First-principles data

MgTe3 (P-421m), (100) surface, 15.5 Å film by r²SCAN (remark: doubtful: the cells may differ in a second way, such as a distortion that only some of them made, so their differences needn't come from the stated change) -> VBM depth below vacuum 5.40 eV
CuPt-ordered InAlP2 (R3m), (11-20) surface, 4.0 Å film by PBE0@PBE -> VBM depth below vacuum 6.53 eV